DFT results

Crystal; Case; Method; Remark; Result
InGaZnO4 with an amorphous structure; "H atom (neighbours Ga at 1.61 Å (which has 3 O), Zn at 1.83 Å (3 O); nearest O at 2.61 and 2.66 Å) at an O vacancy holding one H (charge +1; as H on metal; the missing O was bonded to 2 Ga and 2 Zn; nearest metals Zn at 1.7 Å, Ga at 1.7 Å, Ga at 2.3 Å, Zn at 2.6 Å and Zn at 3.6 Å)"; LAK on r²SCAN geometries; "such values missed their lab check, which had only other elements; a learned potential made the glass"; "C_Q(²H) 0.079 MHz; quadrupolar asymmetry parameter ηQ 0.24"
aurostibite (AuSb2); at the r2SCAN equilibrium geometry; GGA-PBEsol; -; average Fermi velocity 7.70 ×10⁵ m/s